{"formula": "(010) CSi2N4 surface", "sg": "P21/m", "case": "slab thickness = 6.9 Å", "xc": "DFT (PBE)", "electron affinity (EA) [eV]": 4.29}
{"formula": "ScTaO4 (scandium tantalate)", "sg": "P-1", "case": "(010) face, slab thickness = 15.3 Å", "xc": "DFT (PBEsol)", "electron affinity (EA) [eV]": 1.13}
{"formula": "(010) Rh2O3(II)-type aluminum oxide surface", "case": "slab thickness = 9.6 Å", "xc": "PBE+D3(BJ)", "electron affinity (EA) [eV]": 3.80, "observed": "Al2O3 (amorphous): electron affinity 3 eV"}
{"formula": "(11-20) AgLaF4 surface", "sg": "R-3m", "case": "slab thickness = 6.2 Å", "xc": "DFT (PBEsol)", "electron affinity (EA) [eV]": 2.85}
{"formula": "AlCr3O4Cl4", "sg": "Amm2", "case": "isolated sheet, layer number N = 1", "xc": "DFT-LDA", "remark": "doubtful", "electron affinity (EA) [eV]": 5.06}
{"formula": "(10-10) hexagonal cesium cadmium bromide surface", "case": "slab thickness = 6.8 Å", "xc": "DFT (PBE)", "electron affinity (EA) [eV]": 2.62}
{"formula": "CdSe (cadmium selenide)", "case": "(10-10)-cut slab, about 11 Å thick, with sulfur in place of the outermost selenium", "xc": "BLYP", "electron affinity (EA) [eV]": 4.34}
{"formula": "ordered HfSnSe1.5S2.5", "sg": "Cm", "case": "isolated sheet, layer number N = 1", "xc": "HSE03", "remark": "doubtful", "electron affinity (EA) [eV]": 6.09}
{"formula": "(11-20) rhombohedral lithium niobate surface", "sg": "R3c", "case": "slab thickness = 7.8 Å", "xc": "DFT-LDA", "electron affinity (EA) [eV]": 4.44, "observed": "LiNbO3 (R3c): electron affinity 1.5 eV"}
{"formula": "alpha-V2O5", "sg": "Pmmn", "case": "(010) surface, 11.6 Å film", "xc": "r2SCAN meta-GGA", "electron affinity (EA) [eV]": 5.47, "observed": "V2O5 (Pmmn): electron affinity 6.46 eV"}
{"formula": "(010) ZrSiC2 surface", "sg": "Pmc21", "case": "slab thickness = 6.2 Å", "xc": "DFT (PBEsol)", "electron affinity (EA) [eV]": 3.66}
{"formula": "(001) ordered Ge0.5Si0.5O2 surface", "sg": "P21", "case": "slab thickness = 21.1 Å", "xc": "DFT-LDA", "electron affinity (EA) [eV]": 5.66}